First-principles data

| Compound | Space group | Case | Theory | Remark | Result |
|---|---|---|---|---|---|
| 3C-SiC | - | Pb replacing C (PbC), neutral charge state | r²SCAN + T-matrix | not checked against measurements | lowest resonance frequency of phonon scattering from scattering phase shifts, sharp and broad resonances alike 3.1 THz |
| amorphous SiOₓ with x = 1.5 (modelled as Si44O66) | - | reaction Si-Si + HCl → Si-Cl + H-Si of one molecule with one Si-Si bond, at one 2.3 Å bond picked for a low transition state, with the attacked Si bonded to 2 O and 2 Si, and the leaving Si to 3 O and 1 Si at angles of 107°, 108° and 116° to the bond | rev-vdW-DF2 on r²SCAN+rVV10 geometries | barely checked against measurements; the glass is a bond-switching model; other bonds change too; probably about 0.2 eV too low, to judge by coupled cluster on molecules | transition-state energy relative to the gas-phase molecule and pristine glass 0.76 eV; ETS − E(lowest state of the molecule beside the bond) 1.12 eV |
| monoclinic ZrO2 | - | Y–Ti defect pair (YZr–TiZr), defect charge of -1 | r2SCAN | such values missed their lab check | O 1s initial-state CLS (binding-energy scale, perfect-crystal reference) of one atom at a distance of 4.2 Å from the defect centre -0.39 eV |
| hydroxylated α-Al2O3(0001) (15.3 bridging OH/nm²) | - | band of the Al-O stretch of OH bonded to two Al (one mode per cell) at the reacting site after the step O-H* + RuCp2 → O-Ru(C5H5)* + CpH, 1.4 nm² per periodic cell | PBEsol | not checked against measurements; the product may have lower forms; less sure, as it couples to atoms that were held | surface-normal component of the infrared intensity per cell 0.2 km/mol |
| MgO | Fm-3m | N on O's site next to a vacancy of O, charge +2, spin 1/2, about C2 symmetry, nucleus: O with 6 Mg at 2.09 to 2.12 Å, 3.03 Å from the atom with the most spin, mean of 2 alike | DD-PBE0 on HSE06 geometries | - | isotropic ¹⁷O hyperfine constant A_iso -2.98 MHz; anisotropic part b of the ¹⁷O hyperfine interaction (A∥ = a_iso + 2b) -2.50 MHz; ¹⁷O CQ -0.18 MHz; Voronoi spin population of the atom 0.012 electrons |
| Ru(acac)2(CO)2* -> Ru(CH3C(O)CHC(CH2)O)(acac)(CO)2* + H* on Ru(0001), O precoverage 5.0 per nm² | - | 1.59 nm² cell, acac: acetylacetonate | rev-vdW-DF2 | this method missed its lab check on clean surfaces' barriers; any barrier to entering the layer is left out | apparent activation energy relative to the gas-phase reactant -2.49 eV |
| dissociation of adsorbed CH3N(CH3)CH(O)CHN(CH3)CH3 into adsorbed CH3N(CH2)CHCH(O)N(CH3)CH3 and H on Co(0001) | - | - | r²SCAN+rVV10//rev-vdW-DF2 | not checked against measurements | ΔrE for separately adsorbed species -0.08 eV |
| O vacancy with added H near the interface of monoclinic HfO2(001) on amorphous SiO2 | - | z = 0.8 Å into m-HfO2, with z = 0 at interface 2 | HSE06 | one site in one model; a metastable level; the passivant doesn't stay bonded at the defect; includes a wider rearrangement of the stack; this method missed its lab check | trap level Et(+2/+1) above EV of monoclinic HfO2 2.17 eV |
| H interstitial near the SiO2/4H-SiC(1-100) interface | - | host a-SiO2, depth from interface 2: 1.8 Å, bonded neighbors: 1 O at q = +1, 1 C at q = -1 | TASK | one site in one model; the H stays a proton, with its electrons on the stack's own atoms; not converged with the cell's size; its depth differs with its charge; the same calculation in HSE06 missed its lab check | effective electron correlation energy, U_eff, of the defect in charge state 0 0.33 eV |
| zinc blende GaP | F-43m | H–vacancy defect pair (H_i–V_Ga), charge -2, C3v symmetry, local vibrational mode: the 2nd highest of 3, a bend or wag of H across its bond to P, 2-fold degenerate | RPBE at r²SCAN's lattice | - | harmonic frequency calculated in the 64-atom host supercell with one k-point 581 cm-1 |
| transfer of one hydrogen atom from N2H4* to the surface, leaving NH2NH*, on Ir(211) initially covered with 1.6 EtCp groups/nm² | - | slab cell with a surface area of 1.82 nm² | rev-vdW-DF2 | this method missed its lab check on clean surfaces' barriers; any barrier to entering the layer is left out | apparent activation energy relative to the gas-phase reactant -1.07 eV |
| germanium dangling bond back-bonded to three germanium atoms near the interface of GeO2 with Ge(001) | - | 1.5 Å into the Ge from interface 2, total charge 0, reaction: Ge• + HCl → Ge-Cl + H | r2SCAN | one path at one site in one model; the released atom ends up bonded, not free; an end point may not be fully relaxed; the path dips below its start; the reactants have a lower arrangement; not checked against measurements | energy of the reaction-path starting point relative to the neutral dangling bond and HCl at infinite separation 1.10 eV |
| bixbyite Y2O3 | - | Co replacing Y (CoY), on Y bonded to 6 O at 2.28 Å on average, magnetization 4 μB per cell at charge 0 and 3 μB per cell at charge -1 | HSE06 | such energies were too low in their lab check | vertical transition energy for radiative electron capture, initial charge state 0 2.38 eV; vertical optical transition energy for electron ionization at q = -1 4.72 eV |
| reaction Mn(SiH3)(CO)5(g) + e⁻ → Mn(CO)5⁺(g) + SiH3(g) + 2e⁻ | - | - | PBE0-D3(BJ)//ωB97X-D3(BJ) | not checked against measurements; the double hybrid and the other functionals disagree | 0 K thermochemical threshold energy 10.11 eV |
| MgF2 | P42/mnm | rutile-type structure, in tension along [001], other stresses relaxed | PBEsol | - | true tensile stress σ at ε = 1% 1.61 GPa; true tensile stress σ at ε = 2.5% 3.86 GPa; true tensile stress σ at ε = 5% 7.31 GPa; true tensile stress σ at ε = 7.5% 10.3 GPa; true tensile stress σ at ε = 10% 12.9 GPa; true tensile stress σ at ε = 12.5% 15.2 GPa |
| reaction 86/5 CuAl(s) + [Cu(Me-amd)]2(g) → 32/15 Cu9Al4(s) + 7/6 Al4C3(s) + 4 AlN(s) + 9/2 CH4(g) | - | Me-amd: N,N'-dimethylacetamidinate | RPBE//rev-vdW-DF2 | this method missed its lab check, putting depositions too far uphill | ΔE_elec of reaction -13.17 eV; ΔG at 200 °C with each gas at 1 bar -15.23 eV; ΔG at 300 °C with each gas at 1 bar -15.55 eV; ΔG at 400 °C with each gas at 1 bar -15.88 eV |
| bare Rh(111) | - | reaction MoCl4* → MoCl3* + Cl* (further dissociation; following MoCl5 → MoCl4* + Cl*; the grafted Mo is bonded to three Rh of the surface), 0.99 nm² cell | RPBE//r²SCAN+rVV10 | not checked against measurements; its electronic state is in doubt; r2SCAN+rVV10's magnetism here may be an artefact | activation energy barrier (Ea) 0.25 eV; reverse activation energy 0.03 eV |
| protonolysis intermediate (Ta(OH)3Cl2 + H2O → Ta(OH)4Cl + HCl, gas phase) | - | singlet, whose only reacting bonds are the old H-O and the new Ta-O, off the path | ωB97M-V//ωB97X-D3(BJ) | not checked against measurements | ΔH_298 with respect to the isolated reactants -2.3 kJ mol⁻¹ |
| pristine GaN(10-10) | - | N atom (bonded to N, and to N of the surface) of intact adsorbed N2O, surface coverage 1.01 nm⁻² | HSE06 ΔSCF on r²SCAN+rVV10 geometries | not checked against measurements | ΔBE(N 1s) vs. N bonded to N in N2O(g) -3.92 eV |
| zinc blende GaAs | - | vacancy–Se defect pair (VAs–SeAs), spin-polarized, total moment 1 μB at charge state +1 and 0 μB at charge state 0 | HSE06 | one charge is never the lowest (negative U); other motions may carry the capture; one vibration describes it poorly; from an extrapolated curve; such barriers missed their lab check, and real ones can be far lower | Eb (Marcus), electron capture, q = +1 0.19 eV |
| H diffusion along the Σ3 (112)[1-10] symmetric tilt grain boundary in fcc Cu | - | - | RPBE | the same calculation in r2SCAN missed its lab check | ΔE_seg (reference: most stable solute site in bulk Cu, negative = segregation favored) -0.05 eV |
| gas-phase oxidative addition Pt(acac)2 + N2H4 → Pt(acac)2(NH2)2 | - | acac: acetylacetonate | transition-state theory with Eckart tunneling on ωB97M-V//ωB97X-D3(BJ) | this method missed its lab check on rates; spin-contaminated; may be far slower at low pressure | log10(k∞/cm³ molecule⁻¹ s⁻¹) at 100 °C -47.6; log10(k∞/cm³ molecule⁻¹ s⁻¹) at 200 °C -40.4; log10(k∞/cm³ molecule⁻¹ s⁻¹) at 300 °C -35.7; log10(k∞/cm³ molecule⁻¹ s⁻¹) at 400 °C -32.3 |
| loss of one H atom from adsorbed CH2OH to the Hf/N-terminated HfN(100) surface, leaving CHOH* and H* | - | - | harmonic transition-state theory on r²SCAN+rVV10//rev-vdW-DF2 | the same calculation in rev-vdW-DF2 missed its lab check on barriers | log10(kf/s⁻¹) at 200 °C -3.3; log10(kf/s⁻¹) at 300 °C -0.5; log10(kf/s⁻¹) at 400 °C 1.6; base-10 logarithm of the per-site reverse rate constant in s⁻¹ at 300 °C and unit coverages 6.6 |
| low-cristobalite SiO2(101) carrying 4.9 single (Q³) SiOH groups per 100 Å² | - | reaction O-SiH2(NMe2)* + NH3 → O-SiH2(NH2)* + HNMe2 (co-reactant's ligand exchange; following O-H* + SiH2(NMe2)2 → O-SiH2(NMe2)* + HNMe2; the grafted Si is bonded to one O of the surface), A_cell = 1.63 nm² | HSE06-D3(BJ)//r²SCAN+rVV10 with a CCSD(T) cluster correction | r2SCAN+rVV10 missed its lab check on barriers; a higher saddle may lie on the way | E_act (adsorbed reactants → TS) 0.81 eV; ETS relative to the separated reactants 0.24 eV; reverse energy barrier from the product state before desorption 0.51 eV; overall ΔE‡ including the desorption step (greatest rise from any state to any that follows it) 0.81 eV |